| Compound | Symmetry | Case | Functional | Remark | Total magnetic moment per atom [Bohr magnetons per atom] |
|---|---|---|---|---|---|
| Pd4NiCu3 | P4/mmm | - | mBEEF | - | 0.20 |
| AuMnS2 | P2/c | - | AM05 | - | 0.51 |
| CrCu3 | Pm-3m | - | vdW-DF-cx | not the ground state | 1.03 |
| NbVTe4 | P-3m1 | 1 + 1 superlattice | optPBE-vdW | - | 0.17 |